amorphous 2:1:2 indium-gallium-zinc oxide, In atom (bonded to 5 O; to 4 O without the defect; 2.67 Å from the defect) at two interstitial H from a split H2 (charge 0; as one H on metal and a hydroxyl; the metals nearest to either H are Zn at 1.6 Å, In at 2.7 Å, In at 2.8 Å, Zn at 2.8 Å and In at 3.1 Å) / r2SCAN (remark: not checked against measurements; a learned potential made the glass; with the core hole its sign may differ) / initial-state ΔBE(In 1s) vs. the In mean in the defect-free film: 0.01 eV / In 1s BE shift (initial state only, same atom, defective minus pristine): 0.34 eV
planar-constrained hexagonal h-AlN with 16.7% of the cations replaced by Ca and 16.7% by Si, clamped to the wurtzite phase's (0001) plane at 0% biaxial strain, one quasi-random Al32Ca8Si8N48 cell / PBEsol (remark: not checked against measurements) / lattice constant a: 3.187 Å / c-axis lattice parameter: 4.638 Å
otherwise H-covered Si(001)-2×1, band of the umbrella of GeH3 bonded to Ge (one mode per cell) at the reacting site after the step Ge2H6(g) → Ge2H5* + H* (at the two atoms of one dimer (bare Si and bare Ge)), 2.4 nm² cell / r²SCAN+rVV10 (remark: not checked against measurements; the product may have lower forms) / infrared band strength per cell for out-of-plane polarisation: 2.2 km/mol
clean Ru(0001), surface Ru atom (bonded to H and 9 Ru, and to C of the adsorbate; level with the adsorbate-free surface's top heavy atom; one of 2 alike) beside intact adsorbed Pt(MeCp)Me3, coverage 0.99 per nm² / r²SCAN on r²SCAN+rVV10 geometries (remark: partly dissociated, with a bond stretched by over 18%; at best metastable, as a reacted form is lower) / Bader atomic charge q(Ru) in the electronic ground state: 0.02 e / net Bader charge of the core-ionized ruthenium atom, core-hole charge included: -0.26 e